First-principles data

LDA+U gives SrV2PdS8 (P-3, No. 147) an elastic tensor component C13 of 38.58 GPa, an elastic tensor component C33 of 75.65 GPa, an elastic tensor component C44 of 27.61 GPa, a ν (Hill average) of 0.317, a polycrystalline longitudinal sound velocity of 4.508 km/s and a transverse acoustic velocity vT in polycrystalline form of 2.335 km/s.